{"compound": "Pb2Sn2S2TeSe", "space_group": "Pmm2", "system": "2 + 2 superlattice", "method": "PBE", "average nearest-neighbor distance around Se (CN = 6) [angstrom]": 3.061}
{"compound": "SnGeSeS", "space_group": "Cm", "system": "superlattice with a 4 + 4 repeat", "method": "PBEsol", "average nearest-neighbor distance around Se (CN = 6) [angstrom]": 2.890, "average nearest-neighbor distance around S (CN = 6) [angstrom]": 2.868}